{"formula": "Li6B4O9", "sg": "P2_1/c, No. 14", "xc": "r2SCAN", "C46 [GPa]": -0.5}
{"formula": "Y2InSn", "sg": "Amm2, No. 38", "xc": "r2SCAN", "C44 [GPa]": 32.3, "C55 [GPa]": 26.0, "C66 [GPa]": 69.9}
{"formula": "C7H10FN3O3S", "sg": "P-1, No. 2", "xc": "r2SCAN+rVV10", "C24 [GPa]": -2.6, "C25 [GPa]": -0.1, "C26 [GPa]": -0.3, "C34 [GPa]": -3.7, "C35 [GPa]": 2.5, "C36 [GPa]": -0.9}
{"formula": "YNiIn2", "sg": "Cmcm, No. 63", "xc": "r2SCAN", "C11 [GPa]": 143, "C12 [GPa]": 55.3, "C13 [GPa]": 87.0, "C22 [GPa]": 139, "C23 [GPa]": 53.2, "C33 [GPa]": 133}
{"formula": "Ca2AgAu2", "sg": "Immm", "xc": "r2SCAN", "C44 [GPa]": 19.5, "C55 [GPa]": 24.9, "C66 [GPa]": 36.0}
{"formula": "CuMgCoO4", "sg": "Imma, No. 74", "xc": "r2SCAN+U", "C11 [GPa]": 324, "C12 [GPa]": 102, "C13 [GPa]": 156, "C22 [GPa]": 306, "C23 [GPa]": 166, "C33 [GPa]": 254}
{"formula": "gadolinium monosilicide (GdSi)", "sg": "Pnma, No. 62", "xc": "r2SCAN", "C11 [GPa]": 157, "C12 [GPa]": 59.4, "C13 [GPa]": 49.1, "C22 [GPa]": 175, "C23 [GPa]": 35.4, "C33 [GPa]": 179}
{"formula": "Y3Cu9Al2", "sg": "Immm, No. 71", "xc": "r2SCAN", "C44 [GPa]": 46.0, "C55 [GPa]": 29.9, "C66 [GPa]": 46.8}